Calculated properties

gaseous Sb(OEt)3⁺ (doublet, rearranged, cation of: triethoxoantimony) was studied in ωB97X-D3(BJ), where its minimum interatomic separation between Sb and O equals 1.889 Å.
Within ωB97X-D3(BJ), gaseous Sb(OH)3 (name: trihydroxoantimony) is found to have a center-to-ligand d_min(Sb–O) of 1.944 Å, a maximum Sb–O distance (central atom to ligand) of 1.959 Å, a smallest oxygen–antimony–oxygen angle of 89 deg and a largest O–Sb–O bond angle of 100 deg.
gaseous SbO2 (name: antimony dioxide) was studied in ωB97X-D3(BJ), where its center-to-ligand d_min(Sb–O) equals 1.789 Å, its maximum Sb–O distance (central atom to ligand) equals 1.955 Å and its θ_O-Sb-O equals 104 deg.
gaseous Sb(OMe)2⁺ (singlet, cation of: dimethoxoantimony) was studied in ωB97X-D3(BJ), where its center-to-ligand d_min(Sb–O) equals 1.858 Å, its maximum Sb–O distance (central atom to ligand) equals 1.877 Å and its θ_O-Sb-O equals 97 deg.